Simulation summary

Compound & System & Functional & Remark & Result \\
\hline
isolated neutral Y–Ru atom pair & lowest electronic state identified & scalar-relativistic r²SCAN & - & HOMO level at 1.3 Å separation -2.80 eV; HOMO level at 1.4 Å separation -2.88 eV; HOMO level at 1.5 Å separation -3.00 eV; HOMO level at 1.6 Å separation -3.15 eV; HOMO level at 1.8 Å separation -3.50 eV; HOMO level at 2 Å separation -3.93 eV \\
isolated neutral V–Tc atom pair & lowest electronic state identified & scalar-relativistic r²SCAN & - & HOMO level at 0.6 Å separation -3.19 eV; HOMO level at 0.7 Å separation -3.78 eV; HOMO level at 0.8 Å separation -3.98 eV; HOMO level at 0.9 Å separation -3.86 eV; HOMO level at 1 Å separation -3.77 eV; HOMO level at 1.1 Å separation -3.73 eV \\
an isolated pair of neutral Zr and Hg atoms & lowest electronic state found & scalar-relativistic r²SCAN & - & HOMO level at 0.35 Å separation -2.36 eV; HOMO level at 0.4 Å separation -2.60 eV; HOMO level at 0.45 Å separation -2.78 eV; HOMO level at 0.5 Å separation -3.01 eV; HOMO level at 0.6 Å separation -3.24 eV; HOMO level at 0.7 Å separation -3.21 eV \\
isolated neutral Ge–Ir atom pair & lowest electronic state identified & scalar-relativistic r²SCAN & - & HOMO level at 0.8 Å separation -3.63 eV; HOMO level at 0.9 Å separation -3.89 eV; HOMO level at 1 Å separation -3.90 eV; HOMO level at 1.1 Å separation -3.66 eV; HOMO level at 1.2 Å separation -4.53 eV; HOMO level at 1.3 Å separation -4.84 eV \\
isolated neutral K–Sc atom pair & lowest electronic state identified & scalar-relativistic r²SCAN & - & HOMO level at 0.5 Å separation -5.19 eV; HOMO level at 0.6 Å separation -5.95 eV; HOMO level at 0.7 Å separation -5.46 eV; HOMO level at 0.8 Å separation -4.18 eV; HOMO level at 0.9 Å separation -4.37 eV; HOMO level at 1 Å separation -3.92 eV \\
an isolated pair of neutral N and Na atoms & lowest electronic state found & scalar-relativistic r²SCAN & - & HOMO level at 0.07 Å separation -9.80 eV; HOMO level at 0.1 Å separation -9.45 eV; HOMO level at 0.125 Å separation -9.32 eV; HOMO level at 0.15 Å separation -9.24 eV; HOMO level at 0.2 Å separation -9.07 eV; HOMO level at 0.25 Å separation -5.89 eV \\
isolated neutral Mo–Pt atom pair & lowest electronic state identified & scalar-relativistic r²SCAN & - & HOMO level at 0.8 Å separation -3.43 eV; HOMO level at 0.9 Å separation -3.53 eV; HOMO level at 1 Å separation -4.01 eV; HOMO level at 1.1 Å separation -4.09 eV; HOMO level at 1.2 Å separation -4.22 eV; HOMO level at 1.3 Å separation -3.97 eV \\
isolated neutral Mg–Pb atom pair & lowest electronic state identified & scalar-relativistic r²SCAN & - & HOMO level at 0.6 Å separation -5.65 eV; HOMO level at 0.7 Å separation -5.72 eV; HOMO level at 0.8 Å separation -6.13 eV; HOMO level at 0.9 Å separation -6.23 eV; HOMO level at 1 Å separation -5.34 eV; HOMO level at 1.1 Å separation -4.92 eV \\
isolated neutral Ag–Bi atom pair & lowest electronic state identified & scalar-relativistic r²SCAN & - & HOMO level at 0.4 Å separation -3.51 eV; HOMO level at 0.45 Å separation -4.71 eV; HOMO level at 0.5 Å separation -5.20 eV; HOMO level at 0.6 Å separation -2.61 eV; HOMO level at 0.7 Å separation -3.95 eV; HOMO level at 0.8 Å separation -5.27 eV \\
isolated neutral Si–Au atom pair & lowest electronic state identified & scalar-relativistic r²SCAN & - & HOMO level at 1.2 Å separation -4.74 eV; HOMO level at 1.3 Å separation -4.51 eV; HOMO level at 1.4 Å separation -4.39 eV; HOMO level at 1.5 Å separation -4.33 eV; HOMO level at 1.6 Å separation -4.31 eV; HOMO level at 1.8 Å separation -4.34 eV \\
isolated neutral S–In atom pair & lowest electronic state identified & scalar-relativistic r²SCAN & - & HOMO level at 0.25 Å separation -7.02 eV; HOMO level at 0.3 Å separation -7.54 eV; HOMO level at 0.35 Å separation -4.48 eV; HOMO level at 0.4 Å separation -2.53 eV; HOMO level at 0.5 Å separation -2.04 eV; HOMO level at 0.6 Å separation -2.30 eV \\
an isolated pair of neutral S and Zn atoms & lowest electronic state found & scalar-relativistic r²SCAN & - & HOMO level at 1.1 Å separation -7.53 eV; HOMO level at 1.2 Å separation -7.22 eV; HOMO level at 1.3 Å separation -6.96 eV; HOMO level at 1.4 Å separation -6.73 eV; HOMO level at 1.5 Å separation -6.54 eV; HOMO level at 1.6 Å separation -6.36 eV \\
isolated neutral Al–S atom pair & lowest electronic state identified & scalar-relativistic r²SCAN & - & HOMO level at 1.5 Å separation -5.71 eV; HOMO level at 1.6 Å separation -5.97 eV; HOMO level at 1.8 Å separation -6.36 eV \\
isolated neutral Kr–In atom pair & lowest electronic state identified & scalar-relativistic r²SCAN & - & HOMO level at 2.2 Å separation -2.66 eV; HOMO level at 2.4 Å separation -2.72 eV; HOMO level at 2.6 Å separation -2.78 eV; HOMO level at 2.8 Å separation -2.84 eV; HOMO level at 3 Å separation -2.90 eV; HOMO level at 3.25 Å separation -2.95 eV \\
isolated neutral Rb–Mo atom pair & lowest electronic state identified & scalar-relativistic r²SCAN & the basis may hold a barely bound electron too tightly & HOMO level at 0.35 Å separation -1.00 eV \\
an isolated pair of neutral N and Au atoms & lowest electronic state found & scalar-relativistic r²SCAN & - & HOMO level at 1.8 Å separation -6.89 eV \\